DFT results

Task: estimate the HSE06 hybrid DFT result for Bi substituting for Te in KHgTlTe (space group F-43m) (1 in 8) (remark: doubtful: it includes the strain energy of another functional's geometry).
Answer: energy of substitution 1.82 eV

Q: What does MACE-MPA-0 (machine-learned potential) give for a substitutional silicon impurity at the arsenic site in K2CaMgAs2 (space group P-4m2, No. 115) (on 1 of 8 sublattice sites)?
A: The energy of substitution is 2.11 eV.

Task: estimate the r2SCAN+D3(BJ)-ATM+SOC result for a substitutional arsenic impurity at the silicon site in HfPdSi (space group Pnma, No. 62) (on 1 of 8 sublattice sites).
Answer: energy of substitution 0.14 eV

Q: What does r2SCAN meta-GGA give for S substituting for O (site 2 of 4) in Ba4Ti3O10 (space group Fmm2) (1 in 20) (remark: doubtful)?
A: The energy of substitution is 2.02 eV.

Task: estimate the DFT (PBEsol) result for a substitutional platinum impurity at the germanium site in orthorhombic copper germanate (space group Pmma, No. 51) (on 1 of 8 sublattice sites) (remark: not the ground state; doubtful: it includes the strain energy of another functional's geometry).
Answer: energy of substitution 3.93 eV

Task: estimate the DFT (PBEsol) result for a substitutional gold impurity at the manganese site in HMnNiO3 (space group Cmc2_1, No. 36) (on 1 of 4 sublattice sites).
Answer: energy of substitution 4.06 eV

Q: What does DFT (PBEsol) give for a substitutional bismuth impurity at the tin site (7-fold site) in Ru3Sn7 (space group Im-3m, No. 229) (on 1 of 28 sublattice sites)?
A: The energy of substitution is 0.32 eV.

Q: What does GAM give for a substitutional strontium impurity at the calcium site (site 3 of 3) in calcium metagermanate wollastonite (on 1 of 6 sublattice sites) (remark: doubtful: it includes the strain energy of another functional's geometry)?
A: The energy of substitution is 0.17 eV.

Q: What does HSE06 hybrid DFT give for a substitutional silicon impurity at the carbon site in Nb2CN (space group P-6m2, No. 187) (on 1 of 8 sublattice sites)?
A: The energy of substitution is 4.22 eV.

Task: estimate the BLYP result for a substitutional indium impurity at the palladium site in CaPdRuGe2 (space group I-4m2, No. 119) (on 1 of 5 sublattice sites) (remark: doubtful: it includes the strain energy of another functional's geometry).
Answer: energy of substitution 2.46 eV

Q: What does r2SCAN+SOC give for a substitutional silver impurity at the bismuth site (next to 6 Cu) in AuCu5Sn4Bi2 (space group P3m1, No. 156) (on 1 of 6 sublattice sites) (remark: doubtful: it includes the strain energy of another functional's geometry)?
A: The energy of substitution is 0.26 eV.

Q: What does r2SCAN meta-GGA give for a substitutional copper impurity at the magnesium site in Mg2Ga5 (space group I4/mmm, No. 139) (on 1 of 12 sublattice sites)?
A: The energy of substitution is 0.95 eV.

Q: What does MS-PBEl give for a substitutional germanium impurity at the aluminum site in PtPdAgAl (space group P4mm, No. 99) (on 1 of 8 sublattice sites) (remark: doubtful: it includes the strain energy of another functional's geometry)?
A: The energy of substitution is 1.52 eV.

Q: What does r2SCAN meta-GGA give for Co substituting for Pd in VPd3 (space group Pm-3m) (1 in 24) (remark: doubtful: the cells may differ in a second way, such as a distortion that only some of them made, so their differences needn't come from the stated change)?
A: The energy of substitution is 0.59 eV.

Q: What does DFT-LDA give for a substitutional molybdenum impurity at the tungsten site (site 1 of 4) in ordered WS0.25Te1.75 (space group P1, No. 1) (on 1 of 8 sublattice sites) (remark: doubtful: it includes the strain energy of another functional's geometry)?
A: The energy of substitution is -0.54 eV.

Task: estimate the r2SCAN meta-GGA result for a substitutional platinum impurity at the tantalum site in trirutile Ta2VO6 (on 1 of 8 sublattice sites) (remark: not the ground state).
Answer: energy of substitution 7.12 eV